DFT results

Compound; Symmetry; System; Theory; Remark; Result
VW2Si6; I4/mmm; (110) surface, 9.0 Å film; optB88-vdW; -; density of states N(E) averaged over approximately E_F ± 0.2 eV 0.631 states/eV per atom
tetragonal Mo₃Cr(110) surface; P4/mmm, tetragonal; 8.7 Å film; PBEsol; -; E_vac − E_F 4.7 eV
monoclinic Ga₂V₂O₇(110) surface; C2/m, monoclinic; 14.6 Å film; r²SCAN; -; magnetic moment per atom 0.2 μ_B/atom
monoclinic Na₂Cu₂CrTe₄; C2/m, monoclinic; -; HSE06; -; theoretical energy band gap 0.0 eV
tetragonal HfCuAl₅; P4/mmm, tetragonal; neutral boron interstitial defect, 28-atom cell, from the pure elements; HSE06; doubtful: it includes the strain energy of another functional's geometry; defect formation enthalpy ΔH_f 1.2 eV
orthorhombic Y₅Ru₂Au; Fmmm, orthorhombic; neutral argon interstitial defect, 32-atom cell, from the pure elements; AM05; doubtful: it includes the strain energy of another functional's geometry; defect formation enthalpy ΔH_f 3.5 eV
trigonal CsNaHgF₆(112̄0) surface; P312, trigonal; 8.9 Å film; PBEsol; -; E_surf 0.2 J/m^2
trigonal Nb₂Si₃C₅; P3m1, trigonal; nitrogen at the carbon position (site 3 of 5), 1 in 20; HSEsol+SOC; -; density of states N(E) averaged over approximately E_F ± 0.4 eV 0.226 states/eV per atom
Ba4AgGe; C2/c; neutral C interstitial, 24-atom cell, from the pure elements; PBEsol; -; defect formation enthalpy ΔH_f 1.4 eV
tetragonal LaIr₂Al₂(100) surface; P4/nmm, tetragonal; 10.7 Å film; MS-B86bl; doubtful; density of states N(E) averaged over approximately E_F ± 0.2 eV 0.604 states/eV per atom
rhombohedral BiAsSe₃; R3m, rhombohedral; isolated sheet, 3 layers; mBEEF; doubtful; ionization potential 5.9 eV
GdLuO3; Pnma; (001) surface, 8.4 Å film; PBEsol; -; E_surf 1.3 J/m^2
tetragonal Ni₃AgAl₄; P4/mmm, tetragonal; -; r2SCAN+rVV10; -; formation energy per atom -0.5 eV per atom
trigonal NbMoSe₃Te; P3̄m1, trigonal; -; SOGGA11; -; density of states N(E) averaged over approximately E_F ± 0.4 eV 0.442 states/eV per atom
HfTiSb; P4/nmm; neutral Hf-on-Sb antisite, 24-atom cell; BLYP; -; density of states N(E) averaged over approximately E_F ± 0.4 eV 0.825 states/eV per atom
rhombohedral Sc₂SbTe; R3̄m, rhombohedral; -; PET-MAD-S 1.6 (machine-learned potential); -; bulk modulus B 61 GPa
trigonal LaVN₂; P3₁, trigonal; phosphorus at the nitrogen position, 1 in 18; r²SCAN; -; "a-axis length 5.628 angstrom; unit-cell edge length c 6.650 angstrom; average of the 2 shortest interatomic distances from the doping site 2.224 angstrom; relative variation of the volume per atom 3.287 %"
tetragonal ordered Ga₀.₆₂₅Al₀.₃₇₅As; P4̄m2, tetragonal; tellurium at the arsenic position (next to 1 Al and 3 Ga), 1 in 32; LDA; doubtful: it includes the strain energy of another functional's geometry; substitution energy E_sub 0.8 eV
B20 NiSi; P2₁3, cubic; copper at the silicon position, 1 in 16; r2SCAN+SOC; -; density of states N(E) averaged over approximately E_F ± 0.4 eV 0.286 states/eV per atom
orthorhombic Mg₂CdS₂Se; Cmc2₁, orthorhombic; -; LDA; -; "theoretical largest eigenvalue gap in the neighborhood of the Fermi level 2.123 eV; theoretical energy gap between occupied and unoccupied states 2.123 eV"
Sn4S3Se4Te; Pm; neutral S vacancy (site 1 of 3), 24-atom cell, from the pure elements; HSE06+D3(BJ); doubtful: it includes the strain energy of another functional's geometry; defect formation enthalpy ΔH_f 1.8 eV
trigonal SrLaCu₂As₂(112̄0) surface; P3̄m1, trigonal; 8.3 Å film; r2SCAN+SOC; doubtful: it includes the strain energy of another functional's geometry; E_surf 1.1 J/m^2
tetragonal LaCuZnGa₂; I4̄m2, tetragonal; neutral copper on the gallium site, 25-atom cell; PBEsol; -; density of states N(E) averaged over approximately E_F ± 0.4 eV 0.514 states/eV per atom
tetragonal ordered Cs₀.₅K₀.₅Au; P4/mmm, tetragonal; -; PBEsol; -; mean atomic volume 33 Å3/atom